First-principles data

r2SCAN+rVV10 predicts that indium selenide chloride (space group R3m, rhombohedral) has a magnetization M of 0.00 μ_B/atom.
r2SCAN predicts that Bi2TaO5F (space group Pca21, orthorhombic) has a magnetization M of 0.00 μ_B/atom.